Computed values

SbGaS2Te (space group Cc), (010) surface, 9.3 Å film by N12 → calculated band gap E_g 0.90 eV
NiPt3Ag5 (space group Imm2) by DFT (PBEsol) → calculated band gap E_g 0.00 eV
MgIr8, (110) film, about 12 Å thick ({100} on the underlying cubic axes), with Ru for the outermost Ir by HSE06 hybrid DFT → calculated band gap E_g 0.00 eV
K2HgCl4 (space group C2/m), (001)-oriented surface, 13.8 Å film by HSE06 hybrid DFT → calculated band gap E_g 4.12 eV